DFT results

When the step Al(CH$_3$)$_3$F* + ZrF$_3$* → Al(CH$_3$)$_2$F* + Zr(CH$_3$)F$_3$* on ZrAl$_3$(110) (D0_23 structure, Al-terminated) is calculated with RPBE//rev-vdW-DF2 (remark: this method puts whole depositions too far uphill), the reaction energy (each species adsorbed separately) is -0.74 eV.
When an O atom (in C6H13O3V; bonded to V) of the adsorbed product of the step O-VO(OiPr)2* + H → O-VO(OiPr)(OCMe2)* + H2 (earlier: VO(OiPr)3 binds at O-H and loses OiPr as iPrOH) on α-cristobalite SiO$_2$(101) slab with single (Q3) silanols at a coverage of 4.9 nm⁻² (at a coverage of 0.61/nm²) is calculated with PBEsol ΔSCF on r2SCAN+rVV10 geometries (remark: not checked against measurements; the product may have lower forms), the core-level O 1s binding-energy shift (relative to O bonded to V in gaseous VO(OiPr)3) is -0.73 eV.
When the aqueous cleavage of the Si-As bond of SiH2(OH)-AsH2 (a cluster model of arsenic-doped silicon) by F⁻ with NH4⁺ (3 further explicit waters, etchant at 1 mol/L, its parts already together, associative path) is calculated with ωB97M-V/SMD//B3LYP-D4 (remark: this method missed its lab check), the gas-phase electronic part of the Gibbs energy barrier at 25 °C is -24.8 kJ/mol, the continuum solvation part of the Gibbs energy barrier at 25 °C is 3.8 kJ/mol, the zero-point part of the Gibbs energy barrier at 25 °C is 8.4 kJ/mol, the thermal enthalpy part of the Gibbs energy barrier at 25 °C is 0.8 kJ/mol and the entropic (-TΔS) part of the Gibbs energy barrier at 25 °C is 49.5 kJ/mol.
We ran rev-vdW-DF2 on an ordered monolayer of the thiol C12H26S (R-SH → RS* + ½ H2, R = dodecyl) on clean Ni(111) single-crystal surface (remark: not checked against measurements; a small difference, which magnifies errors) and found that its reaction energy per added molecule (on going from 3.85 to 4.81 per nm², negative if favourable) is -2.5 eV.
We ran DFT-r2SCAN on Re substituting for Mg (Re$_{Mg}$) in magnesia (Fm$\bar{3}$m) (overall spin moment 1 μB when the defect charge is 0, 0 μB when it is -1) (remark: such values missed their lab check) and found that its emission width at 0 K (hole capture at charge -1) is 0.68 eV.
We ran r2SCAN+rVV10 on W(NtBu)2(NMe2)2 adsorbed on fluorinated wurtzite ZnO(10-10), with 11.9 F per nm² (coverage 0.50 per nm², intact) (remark: not checked against measurements; the surface is metastable, as it has a lower form; a bond of the surface opens) and found that its adsorption energy (negative if bound) is -2.52 eV.
When missing O atom near the interface of a SiO$_2$ film on GaN(1$\bar{1}$00) (d = 1.5 Å from interface 1 into a-SiO$_2$, local coordination 2 × Si) is calculated with HISS (remark: one site in one model; one charge is only metastable; the defect moves or rebonds away from this site; a nearby site is lower; a lower state of another sort isn't counted; the same calculation in HSE06 missed its lab check), the transition level above valence band of GaN (+2/+1) is 4.89 eV.
We ran r2SCAN ΔSCF on r2SCAN+rVV10 geometries on a surface O atom (bonded to H and La, and to Al of the adsorbate; donating an H bond to O; 0.4 Å above the adsorbate-free surface's top heavy atom) beside the adsorbed product of the step O-H* + O-AlEt2* → (O)2AlEt* + C2H6 (earlier: AlEt3 monomer binds at O-H and loses Et as C2H6) on hexagonal La$_2$O$_3$(0001) hydroxylated to 10.0 OH groups/nm² (at a coverage of 0.83/nm²) (remark: its lab check passed, but had no case like this; one of several forms of this termination; the surface is metastable, as it has a lower form; the product may have lower forms; a little less sure, as it converged slowly) and found that its core-level O 1s binding energy (from the vacuum level of the adsorbate-free surface, calibrated to one measured line) is 534.69 eV.
We ran B3LYP-D4/C-PCM on the third transition state in the aqueous cleavage of the Ge-Ge bond of Ge(OH)2F-GeH3 (a cluster model of germanium) by water (3 further explicit waters, in pure water, associative path; at this point: H transfer) and found that its Ge-Ge distance (bond to the leaving group) is 4.367 Å and its magnitude of the imaginary frequency is 440 cm-1.
We ran HSE06 ΔSCF on a C atom (bonded to 4 Si at 1.84 to 1.91 Å; 3.2 Å from the defect's centre; 1.9 Å into the 4H-SiC from the interface) at a C vacancy (charge -2; 3.7 Å into the 4H-SiC from the interface) in a stack of SiO$_2$/4H-SiC(1$\bar{1}$00) interface (remark: atoms' shifts narrowly missed their lab check; one small model of the interface) and found that its core-level C 1s binding-energy shift (relative to the mean line inside the 4H-SiC without the defect) is -1.00 eV.
When an O atom (bonded to 3 In and 1 Ga; 2.76 Å from the defect) at an O vacancy (charge 0; the missing O was bonded to 1 In and 2 Ga; nearest metals Ga at 1.7 Å, Ga at 2.0 Å, In at 2.4 Å, In at 2.9 Å and Ga at 3.7 Å) in a-InGaO (In:Ga = 2:1) is calculated with LAK on r2SCAN geometries (remark: such values missed their lab check; a learned potential made the glass; it may ionize in a larger cell), the quadrupole coupling C_Q of ¹⁷O is -2.54 MHz.
We ran DFT-r2SCAN on a Zn atom (bonded to 4 O; 3.72 Å from the defect) at an O vacancy holding one H (charge +1; as H on metal; the missing O was bonded to 2 Ga and 1 Zn; nearest metals Ga at 2.1 Å, Zn at 2.3 Å, Ga at 2.4 Å, Ga at 3.0 Å and Zn at 3.2 Å) in a-GaZnO (Ga:Zn = 1:2) (remark: such values missed their lab check; a learned potential made the glass; includes a lasting rearrangement of the glass) and found that its quadrupole coupling C_Q of ⁶⁷Zn is 32.5 MHz and its field-gradient asymmetry η is 0.53.
When a C atom (in a molecule with no bond to the surface; bonded to 4 C) of intact adsorbed tBuCOOH on NH$_2$/NH-terminated β-Si$_3$N$_4$(0001) with 6.0 NH$_2$ nm⁻² and 6.0 NH nm⁻² (at a coverage of 0.67/nm²) is calculated with HSE06 ΔSCF on r2SCAN+rVV10 geometries (remark: its lab check passed, but had no case like this), the core-level C 1s binding energy (from the vacuum level of the adsorbate-free surface, calibrated to one measured line) is 289.65 eV.
We ran DFT-r2SCAN on Si diffusion along the coincidence interface of Mo(110) with Ta-terminated WC-type TaN(0001) (15:14 heterointerface supercell, azimuthal angle 0.4°, misfit strain of 1.4% and -0.7% accommodated in TaN) (remark: this method missed its lab check; an idealized interface) and found that its migration barrier of the pair of substitutional Si and a vacancy on Mo sites (along [-111]) is 1.65 eV, its migration barrier of the pair of substitutional Si and a vacancy on Mo sites (along [1-12]) is 1.46 eV and its migration barrier of the Si interstitial or interstitialcy (along [1-12]) is 2.41 eV.
We ran HISS on a vacancy–S defect pair (V$_{O}$–S$_{O}$) in baddeleyite-type hafnium dioxide (3-fold Hf-coordinated O site (mean distance 2.08 Å) and 3-fold Hf-coordinated O site (mean distance 2.08 Å), total magnetic moment 1 μB for q = +1 and 0 μB for q = 0, metastable configuration for q = 0) (remark: such values missed their lab check) and found that its vertical emission energy if radiative (electron capture at charge +1) is 0.52 eV and its vertical photoionization energy (electron release from charge 0) is 2.45 eV.
When amorphous oxide of indium, magnesium and zinc, metal atomic ratio 3:1:2 is calculated with DFT-r2SCAN (remark: a learned potential made the glass; not checked against measurements; sensitive to soft modes), the ionic part of the static dielectric constant is 9.5.
We ran harmonic transition-state theory on optB88-vdW//rev-vdW-DF2 on H elimination from adsorbed cyclo[C(CHC)CHCHCHCH] to adsorbed cyclo[C(CHC)CCHCHCH] plus adsorbed H on the Al-terminated Ni$_2$Al$_3$(10$\bar{1}$1) surface (remark: the same calculation in rev-vdW-DF2 missed its lab check on barriers) and found that its log10 of the forward rate constant in s⁻¹ (200 °C) is 0.3, its log10 of the forward rate constant in s⁻¹ (300 °C) is 2.6, its log10 of the forward rate constant in s⁻¹ (400 °C) is 4.3 and its log10 of the backward rate constant in s⁻¹ (300 °C, per site at unit coverages) is 2.9.
When the aqueous cleavage of the Si-Si bond of Si(SiH3)(OH)2-SiH3 (a cluster model of silicon) by F⁻ (4 further explicit waters, etchant at 1 mol/L, associative path) is calculated with r2SCAN-D4/SMD//B3LYP-D4 (remark: this method missed its lab check), the Gibbs energy of the reactant complex relative to the separated reactants (25 °C) is -0.2 kJ/mol, the Gibbs energy of the first transition state relative to the separated reactants (Si-F forms, 25 °C) is 38.3 kJ/mol, the Gibbs energy of the first intermediate relative to the separated reactants (adduct, 25 °C) is 23.0 kJ/mol, the Gibbs energy of the second transition state relative to the separated reactants (Si-Si breaks, 25 °C) is 35.1 kJ/mol, the Gibbs energy of the second intermediate relative to the separated reactants (with the bond broken and a new group on the center, 25 °C) is 14.8 kJ/mol and the Gibbs energy of the product complex relative to the separated reactants (25 °C) is -88.7 kJ/mol.
When a B–B defect pair (B$_{Si}$–B$_{Si}$) in sinoite (disilicon dinitride oxide) (charge -1, spin 1/2, about C1 symmetry, nucleus: N with 1 B at 1.59 Å and 2 Si at 1.71 to 1.73 Å, 2.64 Å from the atom with the most spin) is calculated with DFT-HSE06, the principal ¹⁴N hyperfine value (smallest in size) is 4.26 MHz, the principal ¹⁴N hyperfine value (middle in size) is 4.45 MHz, the principal ¹⁴N hyperfine value (largest in size) is 9.75 MHz and the core-polarization part of the isotropic ¹⁴N hyperfine coupling is -1.61 MHz.
When the reaction Ta((CH3)3CN)(HN(CH3)2)(NH)* → Ta((CH3)3CN)(NH)* + HN(CH3)2* on N-terminated ε-TaN(10-11) is calculated with r2SCAN+rVV10//rev-vdW-DF2 (remark: this method puts whole depositions too far uphill), the reaction energy (each species adsorbed separately) is 0.09 eV.
When one impact of a neutral 50 eV Ar atom on chlorine-terminated Si$_{0.5}$Ge$_{0.5}$ (100) in the 2×1 reconstruction with singly capped dimer atoms (impinging normally, impact parameters 1.58 Å (Cl, 1.9 Å above the top) and 1.82 Å (Si, 2.5 Å below the top), slab 0 K, at the peak-force instant for the projectile) is calculated with DFT-r2SCAN (remark: not checked against measurements; one trajectory, not a mean), the potential energy (relative to the slab at rest and the projectile far away) is 28.07 eV.
We ran DFT-r2SCAN on an extra iridium atom in organosilicate glass (SiCOH) with one methyl group per three Si (q = +1 e, averaged over the simulation cells) (remark: the glass is a bond-switching model) and found that its Bader charge of Ir (at the start of migration) is 0.04 e, its net spin moment (at the start of migration) is 0.0 μB, its distance from Ir to its nearest atom (at the start of migration) is 1.54 Å and its strain energy of the glass (at the start of migration) is 8.71 eV.
We ran PBEsol ΔSCF on r2SCAN+rVV10 geometries on an F atom (in F4W; bonded to W; one of 2 alike) of the adsorbed product of the step WF5* → WF4* + F* (earlier: WF6 dissociates at its bond to F) on bare Co(0001) (coverage 1.19 per nm²) (remark: its lab check passed, but had no case like this; the product may have lower forms) and found that its core-level F 1s binding energy (from the Fermi level, calibrated to one measured line) is 684.67 eV.
We ran r2SCAN on HSE06 geometries on an O–Sc defect pair (O$_{i}$–Sc$_{Si}$) in 4H-silicon carbide (4H polytype, charge +1, spin 1, on the quasi-cubic site of Si, about C1 symmetry, nucleus: Si with 4 C at 1.83 to 1.88 Å, 1.83 Å from the atom with the most spin, mean of 2 alike) (remark: the ground state is unsure) and found that its net spin on the atom (in its Voronoi cell) is 0.003 electrons.